DFT results

We ran r²SCAN on interstitial O at the metastable form of the coincidence interface of Al3Sc(111) with N-terminated wurtzite AlN(000-1) (most stable site, one solute atom per 1.16 nm², matched at 4:13 surface cells, rotated by 13.9°, AlN strained by 3.2% and 3.2%) (remark: an idealized interface, with no sites tried inside the AlN; the clean interface may be only metastable) and found that its shortest O-Al distance from the solute is 1.95 Å, its shortest O-Sc distance from the solute is 2.04 Å, its Bader charge on the O solute atom is -1.56 e and its volume of the Voronoi polyhedron around the O solute is 13.0 Å^3.
When θ-CuAl$_{2}$ (112)[1$\bar{1}$0] STGB with interstitial O (most stable site, one solute atom per 0.83 nm²) is calculated with r²SCAN, the shortest O-Al distance from the solute is 1.77 Å and the volume of the Voronoi polyhedron around the O solute is 12.0 Å^3.
We ran r²SCAN on interstitial O at the metastable form of the coincidence interface of Al-terminated θ-CuAl2(001) with N-terminated WC-type TaN(0001) (most stable site, one solute atom per 1.08 nm², matched at 3:15 surface cells, rotated by 15°, TaN strained by 0.1% and -3.7%) (remark: an idealized interface, with no sites tried inside the TaN; the clean interface may be only metastable; a lower structure may exist) and found that its shortest O-Al distance from the solute is 1.80 Å and its volume of the Voronoi polyhedron around the O solute is 9.9 Å^3.